DFT results

Within HSE06, Bi substituting for Sb in CsNaSb in I4/mmm (1 in 10) is found to have a substitution energy of 0.2 eV.
Within GAM, the point defect Ag$_{\mathrm{In}}$ (site 1 of 2) in epsilon-indium(II) selenide (1 of 16 replaced) (remark: doubtful: it includes the strain energy of another functional's geometry) is found to have a substitution energy of 1.5 eV.
Si substituting for In in PtIn2 in Fm-3m (1 in 16) was studied in PBEsol, where its substitution energy equals 0.3 eV.
Pd substituting for Au in Y5Rh2Au in Fmmm (1 in 4) was studied in r²SCAN, where its substitution energy equals 0.3 eV.
Eu substituting for Sr in SrCuAl2 in R-3m (1 in 8) was studied in PBEsol, where its substitution energy equals -0.2 eV.
Within r2SCAN+D3(BJ)-ATM, the point defect Zn$_{\mathrm{Ag}}$ in monoclinic Ag$_{2}$CdSiS$_{2}$Se$_{2}$ in C2 (1 of 8 replaced) is found to have a substitution energy of 0.3 eV.
Within PBEsol, the point defect Ge$_{\mathrm{Al}}$ in tetragonal CaCu$_{2}$AlS$_{4}$ in I-42m (1 of 4 replaced) is found to have a substitution energy of 1.5 eV.
Within TM, the point defect Ga$_{\mathrm{Al}}$ in tetragonal ZrIn$_{2}$Al in I4/mmm (1 of 9 replaced) (remark: doubtful: it includes the strain energy of another functional's geometry) is found to have a substitution energy of -0.3 eV.
Within PET-OMat-S+D3(BJ) (machine-learned potential), In substituting for Tl in ScTlGeBr6 in P312 (1 in 6) is found to have a substitution energy of 0.5 eV.
Within HSE06, the point defect Fe$_{\mathrm{Ir}}$ in hexagonal Mo$_{2}$Ir$_{3}$Rh$_{3}$ in P-6m2 (1 of 9 replaced) (remark: doubtful: it includes the strain energy of another functional's geometry) is found to have a substitution energy of 0.5 eV.
Within BEEF-vdW, the point defect Br$_{\mathrm{S}}$ in monoclinic Y$_{6}$PtTe$_{3}$S$_{2}$ in C2/m (1 of 8 replaced) (remark: doubtful: it includes the strain energy of another functional's geometry) is found to have a substitution energy of 1.8 eV.
Within r2SCAN+D3(BJ), the point defect Cl$_{\mathrm{Se}}$ (site 1 of 3) in alpha-diarsenic triselenide (1 of 24 replaced) is found to have a substitution energy of 0.3 eV.
The point defect Ir$_{\mathrm{Zn}}$ in hexagonal ZnTe (zinc telluride) in P6$_{4}$22 (1 of 12 replaced) was studied in r²SCAN (remark: doubtful), where its substitution energy equals 2.3 eV.
The point defect As$_{\mathrm{Te}}$ (site 4 of 5) in triclinic Hg$_{5}$ZnSeTe$_{5}$ in P1 (1 of 15 replaced) was studied in r2SCAN-L (remark: doubtful: it includes the strain energy of another functional's geometry), where its substitution energy equals 1.0 eV.
Au substituting for P in AgCu2PS4 in Pmn21 (1 in 4) was studied in r²SCAN, where its substitution energy equals 2.8 eV.
The point defect Pb$_{\mathrm{In}}$ in monoclinic AuCu$_{3}$In in C2/c (1 of 6 replaced) was studied in MACE-MPA-0 (machine-learned potential), where its substitution energy equals 0.8 eV.